Within DD-PBE0 on HSE06 geometries, a defect pair of an oxygen vacancy and substitutional aluminum on the silicon site (VO–AlSi) in alpha-quartz silica (charge 0, spin 1/2, about C1 symmetry, nucleus: O with 2 Si at 1.61 to 1.63 Å, 1.61 Å from the atom with the most spin) (remark: this charge is never the stable one) is found to have an isotropic ¹⁷O HFCC of -65.7 MHz, an axial component of the ¹⁷O hyperfine tensor, (A∥ − A_iso)/2 of -5.86 MHz, a CQ(¹⁷O) of -5.82 MHz and a spin density integrated over the atom's Voronoi cell of 0.041 electrons.

Within r2SCAN meta-GGA, an O atom (bonded to 2 Ga and 1 Zn; 2.46 Å from the defect) at interstitial H (charge -1; as H on metal; nearest metals Zn at 1.6 Å, Ga at 1.9 Å, Zn at 2.7 Å, Zn at 3.0 Å and Zn at 3.6 Å) in am-InGaZnO4 (remark: not checked against measurements; a learned potential made the glass; usually not the lowest form at this charge; without the cell's charged background, about 0.2 eV higher per unit of positive charge; with the core hole its sign may differ) is found to have an initial-state O 1s core-level binding energy shift relative to the O average in the defect-free film of 0.18 eV and a ΔEB(O 1s, initial state) with respect to the same site in the defect-free cell of -0.26 eV.